First-principles data

* tetragonal TiNb$_4$ intermetallic (I4/m): r2SCAN energy of formation 0.02 eV per atom
* monoclinic potassium sodium yttrium fluoride (K$_2$NaYF$_6$) (P2$_1$/c): r2SCAN volume 16.3 Å³ per atom
* monoclinic Ge$_3$TeCl$_4$ (C2): rev-vdW-DF2 volume 28.1 Å³ per atom
* Cs2HfF6 (Fm-3m): PBEsol, harmonic lowest optical phonon at Γ (negative if imaginary) by PBEsol -29 cm⁻¹, highest phonon at Γ without the LO shift by PBEsol 578 cm⁻¹, lowest phonon among the waves that double the cell (negative if imaginary) by PBEsol -19 cm⁻¹, most imaginary phonon (negative, or 0 if there is none) by PBEsol -29 cm⁻¹, top of the phonon spectrum by PBEsol 578 cm⁻¹